Within mBEEF, YScVAsO8 in No. 119 is found to have an E_f of -2.91 eV atom⁻¹.
Within DFT (PBEsol), La4GeP2 in No. 63 is found to have an E_f of -1.15 eV atom⁻¹.
RhMn2NiSe8 in No. 12 was studied in r2SCAN+rVV10 (remark: not the ground state), where its E_f equals -0.53 eV atom⁻¹.
W2Mo in No. 63 was studied in PET-OMAD-S (machine-learned potential), where its E_f equals 0.00 eV atom⁻¹.
NbMo2 in Fd-3m was studied in HSE06 hybrid DFT, where its E_f equals 0.10 eV atom⁻¹.
Within HSE06 hybrid DFT, Tl4InI5 in No. 71 is found to have an E_f of -0.76 eV atom⁻¹.
Within rVV10, a free-standing 2D crystal of MoVS3Se in No. 6 (1L) is found to have an E_f of -0.77 eV atom⁻¹.
Within DFT (PBEsol), MnP-type NiSi is found to have an E_f of -0.59 eV atom⁻¹. In experiments on it, the formation enthalpy is -20.5 kcal/mol, or -0.444 eV/atom (298 K).